Formula & System & Theory & Remark & Activation energy of diffusion [eV] \\
\hline
an extra F atom in amorphous TiSi & mean over cells, without zero-point energy & PBEsol on rescaled r²SCAN geometries & not checked against measurements; a site's energy may be too low, if the glass itself settled; a most stable site has a host atom moved to another place, and a lower one may have been missed; a saddle's energy may be too low, if the glass itself settled; for H in metallic glasses such barriers are mostly above the measured ones; a learned potential made the glass & 1.83 \\
one chlorine atom introduced into the amorphous Ti$_{42}$Si$_8$N$_{50}$ structure & in one cell, at the highest saddle of the easiest endless path, with nearby atoms Ti 2.24, Ti 2.37, Si 2.44, Ti 2.47, N 2.57 Å away, without zero-point energy & r2SCAN & not checked against measurements; a most stable site has a host atom moved to another place, and a lower one may have been missed; for H in metallic glasses such barriers are mostly above the measured ones; a learned potential made the glass & 3.48 \\